Calculated properties

gaseous WF5(NiPr2), name: (diisopropylamido)pentafluorotungsten; G0W0@ωB97X-D3(BJ)//ωB97X-D3(BJ) (remark: not checked against measurements); binding energy of occupied level 31 (counted from the highest, with levels of like energy grouped) 35.6 eV; binding energy of occupied level 32 (counted from the highest, with levels of like energy grouped) 36.6 eV
gaseous Cu(acac)(PF3), name: (acetylacetonato)(trifluorophosphine)copper; G0W0@ωB97X-D3(BJ)//ωB97X-D3(BJ) (remark: not checked against measurements); binding energy of occupied level 31 (counted from the highest, with levels of like energy grouped) 40.3 eV